DFT results

With r²SCAN, we obtain for tetragonal ordered CdSiSb0.4As1.6 (I-4) an effective mass of electrons of 0.08 m_0.
With HSE06, we obtain for tetragonal copper scandium chloride (CuScCl4) (I4_1/a) a computed E_gap of 2.6 eV.